Calculated properties

When Cr2FeP3 (Pnma) is calculated with r2SCAN, the calculated band gap is 0.0 eV.
We ran HSE06 on perovskite NdO3Rh (Pnma) (remark: 4f levels left out) and found that its calculated band gap is 2.3 eV.
When ReO3-type AlF3 is calculated with r²SCAN+rVV10, the calculated band gap is 8.6 eV. In experiments on AlF3 (R-3c), the band gap is 11.0 eV (approximate value).
We ran HSE06 on post-aragonite CCaO3 and found that its calculated band gap is 6.3 eV.
We ran HSE06 on Sc2Zr3O4N2I4 (P-3m1) and found that its calculated band gap is 2.1 eV.
When CuFeO5Rh2 (P-6m2) is calculated with HSE06, the calculated band gap is 1.5 eV.
We ran HSE06 on O9Pa2Sn4 (I4/m) and found that its calculated band gap is 3.3 eV.
When LiIrS2 (P-3m1) is calculated with r²SCANh, the calculated band gap is 2.1 eV.
We ran PBEsol on InK4SbTe8Ti4 (P3m1) and found that its calculated band gap is 0.0 eV.
When GeTa2Te4 (P21/c) (no spin) is calculated with r²SCAN+rVV10, the calculated band gap is 0.0 eV.
When MgPo (F-43m) is calculated with HSE06, the calculated band gap is 1.8 eV.
When HfTaMoSe6 (P3) is calculated with r²SCAN+rVV10, the calculated band gap is 0.0 eV.